Computed values

With HSE06 on r²SCAN geometries, we obtain for substitutional Si on the C site at the C-core 90° Shockley partial in the basal plane of silicon carbide (SiC) in P63mc (4H polytype, Burgers vector 1/3⟨1-100⟩, line along ⟨11-20⟩, glide plane (0001), core structure: glide set, with the double-period reconstruction, one defect per 12.3 Å of line) (remark: the same calculation in r2SCAN missed its lab check in Si) a binding energy to the dislocation in charge state 0 (positive = attractive) of 3.05 eV and a binding energy to the dislocation in charge state +1 (positive = attractive) of 3.59 eV.